{"formula": "Sc3PS2", "sg": "Immm", "xc": "r2SCAN", "r2SCAN plasma frequency [eV]": 5.17, "electrical resistivity of a square nanowire 8 nm wide at 300 K (r2SCAN) [uOhm cm]": 24.6, "ρ_ph(77 K) from Ziman's formula with r2SCAN [uOhm cm]": 1.93, "Drude momentum relaxation time at T = 300 K calculated with r²SCAN [fs]": 9.7, "relative temperature coefficient of the electron-phonon resistivity, d(ln ρ)/dT, at 300 K [% per K]": 0.388, "resistivity anisotropy ρ_max/ρ_min (r2SCAN)": 1.50}
{"formula": "α-Ta2C", "xc": "r2SCAN", "r2SCAN plasma frequency [eV]": 3.85, "electrical resistivity of a square nanowire 8 nm wide at 300 K (r2SCAN) [uOhm cm]": 38.4, "ρ_ph(77 K) from Ziman's formula with r2SCAN [uOhm cm]": 1.83, "Drude momentum relaxation time at T = 300 K calculated with r²SCAN [fs]": 23.8, "phonon-limited temperature coefficient of resistivity α (r2SCAN, 300 K) [% per K]": 0.408, "resistivity anisotropy ρ_max/ρ_min (r2SCAN)": 1.26}
{"formula": "Ho4Sb3Te", "sg": "Pmmm", "xc": "r2SCAN", "r2SCAN plasma frequency [eV]": 3.61, "electrical resistivity of a square nanowire 8 nm wide at 300 K (r2SCAN) [uOhm cm]": 38.1, "ρ_ph(77 K) from Ziman's formula with r2SCAN [uOhm cm]": 3.89, "Drude momentum relaxation time at T = 300 K calculated with r²SCAN [fs]": 18.5, "phonon-limited temperature coefficient of resistivity α (r2SCAN, 300 K) [% per K]": 0.348, "resistivity anisotropy ρ_max/ρ_min (r2SCAN)": 1.04}
{"formula": "Hf2Pd3Hg", "sg": "P4mm", "xc": "the bands' velocities (r2SCAN, with PBEsol's spin-orbit correction)", "r2SCAN plasma frequency [eV]": 3.51}
{"formula": "AcPtGe3", "sg": "I4mm", "xc": "the bands' velocities (r2SCAN, with PBEsol's spin-orbit correction)", "r2SCAN plasma frequency [eV]": 4.73}
{"formula": "orthorhombic Nd3ZnO", "sg": "Cmcm", "xc": "r2SCAN", "r2SCAN plasma frequency [eV]": 2.76, "electrical resistivity of a square nanowire 8 nm wide at 300 K (r2SCAN) [uOhm cm]": 98.5, "ρ_ph(77 K) from Ziman's formula with r2SCAN [uOhm cm]": 18.23, "Drude momentum relaxation time at T = 300 K calculated with r²SCAN [fs]": 7.0, "relative temperature coefficient of the electron-phonon resistivity, d(ln ρ)/dT, at 300 K [% per K]": 0.349, "resistivity anisotropy ρ_max/ρ_min (r2SCAN)": 1.20}
{"formula": "Er2CuGa", "sg": "P4/mmm", "xc": "r2SCAN", "r2SCAN plasma frequency [eV]": 4.20, "electrical resistivity of a square nanowire 8 nm wide at 300 K (r2SCAN) [uOhm cm]": 44.8, "ρ_ph(77 K) from Ziman's formula with r2SCAN [uOhm cm]": 7.64, "Drude momentum relaxation time at T = 300 K calculated with r²SCAN [fs]": 7.5, "phonon-limited temperature coefficient of resistivity α (r2SCAN, 300 K) [% per K]": 0.345, "resistivity anisotropy ρ_max/ρ_min (r2SCAN)": 1.17}
{"formula": "In4SbSe3", "sg": "I4/mmm", "xc": "the bands' velocities (r2SCAN, with PBEsol's spin-orbit correction)", "r2SCAN plasma frequency [eV]": 5.43}
{"formula": "monoclinic Nb2Te2Se", "sg": "C2/m", "xc": "r2SCAN", "r2SCAN plasma frequency [eV]": 1.54, "electrical resistivity of a square nanowire 8 nm wide at 300 K (r2SCAN) [uOhm cm]": 159.7, "ρ_ph(77 K) from Ziman's formula with r2SCAN [uOhm cm]": 31.22, "τ_Drude(300 K) [fs]": 12.18, "phonon-limited temperature coefficient of resistivity α (r2SCAN, 300 K) [% per K]": 0.353, "resistivity anisotropy ρ_max/ρ_min (r2SCAN)": 6.05}
{"formula": "monoclinic Tb2IrZn", "sg": "P21/m", "xc": "r2SCAN", "r2SCAN plasma frequency [eV]": 3.57, "electrical resistivity of a square nanowire 8 nm wide at 300 K (r2SCAN) [uOhm cm]": 47.0, "ρ_ph(77 K) from Ziman's formula with r2SCAN [uOhm cm]": 9.84, "Drude momentum relaxation time at T = 300 K calculated with r²SCAN [fs]": 8.2, "phonon-limited temperature coefficient of resistivity α (r2SCAN, 300 K) [% per K]": 0.344, "resistivity anisotropy ρ_max/ρ_min": 2.08}
{"formula": "monoclinic V8InC4", "sg": "C2/m", "xc": "r2SCAN", "r2SCAN plasma frequency [eV]": 2.26, "electrical resistivity of a square nanowire 8 nm wide at 300 K (r2SCAN) [uOhm cm]": 72.5, "ρ_ph(77 K) from Ziman's formula with r2SCAN [uOhm cm]": 8.62, "Drude momentum relaxation time at T = 300 K calculated with r²SCAN [fs]": 10.0, "relative temperature coefficient of the electron-phonon resistivity, d(ln ρ)/dT, at 300 K [% per K]": 0.416, "resistivity anisotropy ρ_max/ρ_min (r2SCAN)": 2.25}
{"formula": "cubic HfTa3C4", "sg": "Pm-3m", "xc": "the bands' velocities (r2SCAN, with PBEsol's spin-orbit correction)", "r2SCAN plasma frequency [eV]": 7.31}
{"formula": "hexagonal Nd5Sb3", "sg": "P63/mcm", "xc": "r2SCAN", "r2SCAN plasma frequency [eV]": 2.80, "electrical resistivity of a square nanowire 8 nm wide at 300 K (r2SCAN) [uOhm cm]": 47.1, "ρ_ph(77 K) from Ziman's formula with r2SCAN [uOhm cm]": 14.43, "Drude momentum relaxation time at T = 300 K calculated with r²SCAN [fs]": 8.9, "phonon-limited temperature coefficient of resistivity α (r2SCAN, 300 K) [% per K]": 0.345, "resistivity anisotropy ρ_max/ρ_min (r2SCAN)": 2.90}
{"formula": "orthorhombic ScNiGe", "sg": "Pnma", "xc": "r2SCAN", "r2SCAN plasma frequency [eV]": 3.56, "τ_Drude(300 K) [fs]": 11.5, "relative temperature coefficient of the electron-phonon resistivity, d(ln ρ)/dT, at 300 K [% per K]": 0.365, "resistivity anisotropy ρ_max/ρ_min": 2.36, "smallest principal value of the phonon-limited resistivity tensor at 300 K [uOhm cm]": 21.58}
{"formula": "monoclinic ZrTiTe4", "sg": "P2/m", "xc": "r2SCAN", "r2SCAN plasma frequency [eV]": 1.84, "electrical resistivity of a square nanowire 8 nm wide at 300 K (r2SCAN) [uOhm cm]": 143.5, "ρ_ph(77 K) from Ziman's formula with r2SCAN [uOhm cm]": 30.31, "Drude momentum relaxation time at T = 300 K calculated with r²SCAN [fs]": 9.4, "phonon-limited temperature coefficient of resistivity α (r2SCAN, 300 K) [% per K]": 0.347, "resistivity anisotropy ρ_max/ρ_min": 6.98}
{"formula": "Hf2PdSb3", "sg": "P-4m2", "xc": "the bands' velocities (r2SCAN, with PBEsol's spin-orbit correction)", "r2SCAN plasma frequency [eV]": 3.83}
{"formula": "monoclinic Ta5W5Mo2", "sg": "C2/m", "xc": "r2SCAN", "r2SCAN plasma frequency [eV]": 6.05, "electrical resistivity of a square nanowire 8 nm wide at 300 K (r2SCAN) [uOhm cm]": 17.7, "electron-phonon resistivity at 77 K in the Ziman approximation [uOhm cm]": 1.17, "Drude momentum relaxation time at T = 300 K calculated with r²SCAN [fs]": 16.4, "phonon-limited temperature coefficient of resistivity α (r2SCAN, 300 K) [% per K]": 0.366, "resistivity anisotropy ρ_max/ρ_min (r2SCAN)": 1.26}
{"formula": "hexagonal TbNi3CuB", "sg": "P6/mmm", "xc": "r2SCAN", "r2SCAN plasma frequency [eV]": 4.34, "electrical resistivity of a square nanowire 8 nm wide at 300 K (r2SCAN) [uOhm cm]": 18.5, "ρ_ph(77 K) from Ziman's formula with r2SCAN [uOhm cm]": 2.21, "Drude momentum relaxation time at T = 300 K calculated with r²SCAN [fs]": 16.5, "phonon-limited temperature coefficient of resistivity α (r2SCAN, 300 K) [% per K]": 0.391, "resistivity anisotropy ρ_max/ρ_min (r2SCAN)": 1.64}
{"formula": "tetragonal PdAu3", "sg": "I4/mmm", "xc": "the bands' velocities (r2SCAN, with PBEsol's spin-orbit correction)", "r2SCAN plasma frequency [eV]": 6.83}
{"formula": "tetragonal HfZrN2", "sg": "P4/mmm", "xc": "r2SCAN", "r2SCAN plasma frequency [eV]": 9.06, "electrical resistivity of a square nanowire 8 nm wide at 300 K (r2SCAN) [uOhm cm]": 21.2, "ρ_ph(77 K) from Ziman's formula with r2SCAN [uOhm cm]": 1.73, "Drude momentum relaxation time at T = 300 K calculated with r²SCAN [fs]": 4.1, "phonon-limited temperature coefficient of resistivity α (r2SCAN, 300 K) [% per K]": 0.411, "resistivity anisotropy ρ_max/ρ_min (r2SCAN)": 1.00}
{"formula": "orthorhombic LuZr2N3", "sg": "Immm", "xc": "the bands' velocities (r2SCAN, with PBEsol's spin-orbit correction)", "r2SCAN plasma frequency [eV]": 6.85}
{"formula": "monoclinic NiPd3Si4", "sg": "P21/m", "xc": "r2SCAN", "r2SCAN plasma frequency [eV]": 5.08, "electrical resistivity of a square nanowire 8 nm wide at 300 K (r2SCAN) [uOhm cm]": 21.3, "ρ_ph(77 K) from Ziman's formula with r2SCAN [uOhm cm]": 2.52, "Drude momentum relaxation time at T = 300 K calculated with r²SCAN [fs]": 11.4, "phonon-limited temperature coefficient of resistivity α (r2SCAN, 300 K) [% per K]": 0.370, "resistivity anisotropy ρ_max/ρ_min": 1.44}
{"formula": "Hf2SnC MAX phase", "sg": "P63/mmc", "xc": "r2SCAN", "r2SCAN plasma frequency [eV]": 5.29, "electrical resistivity of a square nanowire 8 nm wide at 300 K (r2SCAN) [uOhm cm]": 24.4, "ρ_ph(77 K) from Ziman's formula with r2SCAN [uOhm cm]": 2.51, "Drude momentum relaxation time at T = 300 K calculated with r²SCAN [fs]": 11.3, "relative temperature coefficient of the electron-phonon resistivity, d(ln ρ)/dT, at 300 K [% per K]": 0.379, "resistivity anisotropy ρ_max/ρ_min (r2SCAN)": 2.09}
{"formula": "trigonal TlHfTe2", "sg": "P-3m1", "xc": "the bands' velocities (r2SCAN, with PBEsol's spin-orbit correction)", "r2SCAN plasma frequency [eV]": 3.55}